Simulation summary

polar orthorhombic (Pca21) Hf<sub>0.5</sub>Zr<sub>0.5</sub>O<sub>2</sub> with Sr on 3.12% of the cation sites and W on 3.12% of the cation sites (zero stress, one Hf<sub>15</sub>Zr<sub>15</sub>SrWO<sub>64</sub> special quasirandom structure (SQS)) was studied in r2SCAN+rVV10 (remark: not checked against measurements), where its computed energy band gap (counting any defect levels) equals 2.85 eV. Within PBEsol on HSE06 geometries, Ga on Al's site next to Si on Al's site in theta-Al2O3 (C2/m) (charge 0, spin 1/2, on the Al site with 4 O at a mean 1.77 Å and the Al site with 4 O at a mean 1.77 Å, about C1 symmetry, nucleus: O with 1 Si at 1.68 Å and 2 Al at 1.90 to 1.95 Å, 1.68 Å from the atom with the most spin) (remark: this charge is never the stable one) is found to have a ¹⁷O hyperfine coupling (A<sub>xx</sub> + A<sub>yy</sub> + A<sub>zz</sub>)/3 of -88.9 MHz, a ¹⁷O anisotropic HFCC A<sub>aniso</sub> (A∥ = A<sub>iso</sub> + 2A_aniso) of -6.24 MHz and a Voronoi spin population of the atom of 0.056 electrons. the pre-abstraction complex for RuCl₂(CO)₃ + SiCl₃ → RuCl(CO)₃ + SiCl₄ (gas phase) (S = 1/2) was studied in ωB97M-V//ωB97X-D3(BJ) (remark: not checked against measurements), where its ΔH_298 with respect to the isolated reactants equals -156.7 kJ mol⁻¹. gaseous SiH2(NMe3) (name: dihydrido(trimethylamine)silicon) was studied in G0W0@ωB97X-D3(BJ)//ωB97X-D3(BJ), where its IE of occupied level 1, numbered from the top with degenerate levels merged equals 7.3 eV, its IE of occupied level 2, numbered from the top with degenerate levels merged equals 10.6 eV, its IE of occupied level 3, numbered from the top with degenerate levels merged equals 11.4 eV, its IE of occupied level 4, numbered from the top with degenerate levels merged equals 13.9 eV, its IE of occupied level 5, numbered from the top with degenerate levels merged equals 14.2 eV and its IE of occupied level 6, numbered from the top with degenerate levels merged equals 15.0 eV. Within DD-PBE0 on HSE06 geometries, substitutional Hg in cubic C (Fd-3m) (charge +1, spin 3/2, about Td symmetry, nucleus: Hg with 4 C at 1.94 Å, part of the defect, 1.94 Å from the atom with the most spin) (remark: the isotropic part lacks core polarization) is found to have an A<sub>iso</sub>(¹⁹⁹Hg) of -1083 MHz and an anisotropic ¹⁹⁹Hg hyperfine constant b (A∥ = a + 2b) of 0.00 MHz. one extra H2O molecule (intact or dissociated into two OH groups) in amorphous In-Ga-Zn-O (In:Ga:Zn = 1:1:2) (at a site beside a void where it rests at charge 0 as two hydroxyls, with O bonded to Zn at 2.06 Å, Zn at 2.08 Å, In at 2.18 Å, and O bonded to Ga at 1.90 Å, Zn at 2.07 Å) was studied in HISS (remark: a learned potential made the glass; not checked against measurements, and a related check on crystals missed; one site in one model; includes a lasting rearrangement of the glass), where its energy change on splitting the molecule into two hydroxyl groups equals -0.54 eV. Within r2SCAN+rVV10, the band of the N-C stretch of CH3 bonded to N (mixed with the N-C stretch of CH2 bonded to C and N; C-C stretch of CH3 bonded to C; one mode per cell) at the reacting site after the step N-Hf(NH2)(NEtMe)2* + NH3 → N-Hf(NH2)2(NEtMe)* + HNEtMe (earlier: Hf(NEtMe)4 binds at N-H and loses NEtMe as HNEtMe, then NH3 replaces the grafted group's NEtMe with NH2, releasing HNEtMe) on β-phase Si<sub>3</sub>N<sub>4</sub> (0001) surface with areal densities of 6.0 NH<sub>2</sub>/nm² and 6.0 NH/nm² (1.5 nm² per periodic cell) (remark: the product may have lower forms) is found to have a mean bond distance of the stretching bonds of 1.452 Å, a Cartesian IFC between the bonded atoms in the bond direction of 19.5 eV/Å² and a relative contribution of the named vibration to the band of 35 %. the gas-phase insertion Ti(N(CH3)2)2Cl2 + SiF2 → Ti(N(CH3)2)2(SiClF2)Cl was studied in ωB97M-V//ωB97X-D3(BJ) (remark: this method missed its lab check on activation energies; a lower saddle may exist), where its activation enthalpy at 298 K relative to the separated reactants on the singlet surface equals -17.6 kJ mol⁻¹. Within DFT (PBEsol), a random distribution of Ni on the Al sublattice of cubic Al<sub>3</sub>Sc (Pm-3m) (c = 12.0/100 per lattice site, or 16% relative to Al sites only) is found to have a crystal density of 3.62 g/cm^3 and a (V − V<sub>perfect</sub>)/V<sub>perfect</sub> at equal number of lattice sites (uncertainty ≥ 0.5 pp) of -4.5 %. An In atom (bonded to 5 O; 3.01 Å from the defect) at an O vacancy with one H 2.3 Å away (charge -1; as H on metal; the missing O was bonded to 3 In and 1 Ga; the metals nearest to the vacant site are In at 1.9 Å, In at 1.9 Å, Ga at 2.1 Å, In at 2.6 Å and Ga at 3.6 Å) in InGaZnO<sub>4</sub> in the amorphous state was studied in DFT (r2SCAN) (remark: not checked against measurements; a learned potential made the glass; it may ionize in a larger cell; metals trap two of the electrons, and in HSE06 such forms are almost never as stable as charge +1; without the cell's charged background, about 0.2 eV higher per unit of positive charge; with the core hole its sign may differ), where its initial-state In 1s core-level shift (CLS) from the mean In binding energy in the defect-free film equals 0.12 eV and its initial-state ΔBE(In 1s) vs. the same atom without the defect equals 0.45 eV. Within DFT (PBEsol), Cu substituting for Ti at the Σ5 (310)[001] symmetric tilt grain boundary in rock-salt TiN (solute coverage of one atom per 0.57 nm²) (remark: not checked against measurements) is found to have a solute segregation energy to the energetically preferred site from a substitutional site in bulk TiN (negative if bound) of -0.91 eV. Within transition-state theory with Eckart tunneling on PBE0-D3(BJ)//ωB97X-D3(BJ), the gas-phase insertion NbH3Cp2 + SiCl2 → NbH2(SiHCl2)Cp2 (remark: the same calculation in ωB97M-V missed its lab check on rates; overstated, as the saddle lies below the reactants; may be far slower at low pressure) is found to have a log10 k at 100 °C (high-pressure limit, k in cm³ molecule⁻¹ s⁻¹) of -9.6, a log10 k at 200 °C (high-pressure limit, k in cm³ molecule⁻¹ s⁻¹) of -9.7, a log10 k at 300 °C (high-pressure limit, k in cm³ molecule⁻¹ s⁻¹) of -10.3 and a log10 k at 400 °C (high-pressure limit, k in cm³ molecule⁻¹ s⁻¹) of -11.0.